DFT results

| Formula | Symmetry | System | Functional | Remark | Work function [eV] |
|---|---|---|---|---|---|
| AuBaIn3 | I4mm | (1 0 0) surface, 9.5 Å thin film | v2-sregTM | - | 3.50 |
| Zr3Ti3SiAs2 | P-62m | (10-10) surface, 17.9 Å film | DFT (LDA) | - | 3.82 |
| Ti5Ru4Al | P4/mmm | (110) surface, 4.3 Å film | HSEsol | - | 4.45 |
| MgTiZr2 | P4/mmm | (1 1 0) surface, 4.3 Å thin film | DFT-PBEsol | - | 3.62 |
| Hf2PdSi2 | C2/m | (1 0 0) surface, 13.4 Å thin film | DFT-PBEsol | - | 4.23 |
| C2HfN3Ti4 | I4mm | (1 1 0) surface, 8.6 Å thin film | r2SCAN+D3(BJ)-ATM | - | 3.02 |
| Al4Mg2Sr3 | C2/m | (0 1 0) surface, 9.6 Å thin film | optB88-vdW | - | 3.45 |
| Hf2NiZr | P4/mmm | (1 1 0) surface, 11.2 Å thin film | DFT (LDA) | - | 4.02 |
| CuGeSr | P-6m2 | (11-20) surface, 8.3 Å thin film | DFT-HSE06 | - | 3.38 |
| CrTiV2 | P4/mmm | (1 1 0) surface, 6.2 Å thin film | DFT-PBEsol | - | 4.70 |
| AgAl3 | P4/nmm | (1 0 1) surface, 11.3 Å thin film | DFT-r2SCAN | - | 4.27 |
| Hf6Zr2N | Fm-3m | (111) surface, 10.3 Å film | DFT-r2SCAN | - | 4.54 |
| NiV | P4/nmm | (1 0 0) surface, 8.8 Å thin film | DFT-HSE06 | - | 3.90 |
| Al5Ir4Pt | P4/mmm | (1 1 0) surface, 8.3 Å thin film | MS-B86bl | - | 5.03 |
| CrGaMn2 | P4/mmm | (1 1 0) surface, 4.0 Å thin film | DFT-HSE06 | - | 4.26 |
| Bi2F2OSr2Ti2 | I4/mmm | (1 0 0) surface, 6.1 Å thin film | DFT-r2SCAN | - | 2.82 |
| LaNi3Si2 | P6_3/mmc | (10-10) surface, 6.8 Å thin film | DFT-PBEsol | - | 4.33 |
| ScIBr | P21/m | sheet, 2 layers | DFT-r2SCAN | - | 3.27 |
| Mo3Ta5 | C2/m | (0 1 0) surface, 8.0 Å thin film | DFT (LDA) | - | 3.64 |
| In3MgSn2 | Cmmm | (0 1 0) surface, 21.4 Å thin film | DFT-PBEsol | - | 4.15 |
| MgScY | P4/nmm | (1 0 0) surface, 5.0 Å thin film | v2-sregTM | - | 3.25 |
| MoRh2Ti3 | P4/mmm | (1 1 0) surface, 8.8 Å thin film | DFT-HSE06 | - | 4.33 |
| RuTa | Cmmm | (1 0 0) surface, 12.2 Å thin film | DFT-PBEsol | - | 4.49 |
| AsCuIn2Se2 | I-4m2 | (1 0 0) surface, 6.3 Å thin film | DFT-r2SCAN | - | 4.55 |
| Rh8Ti | - | slab model of the (110) surface, ~11 Å thick ({100} of the parent cubic lattice), outermost Rh replaced by Pd | DFT-PBEsol | - | 4.86 |
| PSe2Ti2 | R-3m | 2D slab, 3 monolayers | HSE06+D3(BJ) | - | 5.35 |
| Cu2Ni2Ru | R-3m | (11-20) surface, 6.4 Å thin film | rMS-RPBEl | doubtful | 4.29 |
| HfIr2Sc | - | slab model of the (100) surface, ~9 Å thick ({110} of the parent cubic lattice), outermost Ir replaced by Rh | DFT-HSE06 | - | 4.14 |
| SSeTa | R3m | 2D slab, 4 monolayers | r2SCAN+rVV10 | doubtful | 5.90 |
| Ca2SrZn2 | Cmmm | (1 0 0) surface, 8.8 Å thin film | PBEsol+D3(BJ) | - | 2.79 |
| Cu2S3Si | Fdd2 | (0 1 0) surface, 5.5 Å thin film | DFT-PBEsol | - | 5.43 |
| InRu2Ta | P4/mmm | (1 1 0) surface, 6.7 Å thin film | DFT-r2SCAN | - | 4.63 |